First-principles data

Formula	Symmetry	Functional	Remark	Result
Mg2Ir3Ga	R-3m	LDA	-	heat of formation -0.28 eV/atom
Co7Pb	#139	MACE-MPA-0 (machine-learned potential)	without LO-TO splitting	highest optical phonon frequency at Γ 215 cm-1